Simulation summary

At the PBE+SOC level, the (100) face of SiSn (space group I-4m2) (16.1 Å thick) shows a density of states within about 0.2 eV of the Fermi level of 0.420 states/eV per atom.
According to PBE0@PBE, Al<sub>6</sub>Ca<sub>2</sub>O<sub>13</sub>Sr<sub>2</sub> (space group Fmm2) has a calculated band gap of 5.94 eV.
According to rev-vdW-DF2, an ultrathin sheet of vanadium(IV) selenide (VSe<sub>2</sub>) (space group P-3m1) (4L) (remark: not the ground state) has a density of states within about 0.2 eV of the Fermi level of 0.740 states/eV per atom, a spin polarisation near the Fermi level of 0.28 % and a largest spin moment on one atom of 0.268 μB.
At the DFT (r2SCAN) level, V<sub>Se</sub><sup>0</sup> (next to 2 Mo and 1 Ta) in a sheet of MoSe<sub>4</sub>Ta (36-atom simulation cell, with respect to the elemental phases) (remark: doubtful: it includes the strain energy of another functional's geometry) shows a formation energy of 2.64 eV.